Calculated properties

Formula & Symmetry & Theory & Remark & Enthalpy of formation [eV/atom] \\
\hline
CdPtF6 & P-31c & TM & doubtful: it includes the strain energy of another functional's geometry & -1.74 \\
CsKCuBrCl6 & P4/nmm & r2SCAN & - & -1.19 \\
rhenium cobalt germanide (ReCo2Ge) & Fm-3m & r2SCAN-L & - & 0.25 \\
Rh-Al compound Rh7Al & Fm-3m & HSE06 & doubtful: it includes the strain energy of another functional's geometry & -0.37 \\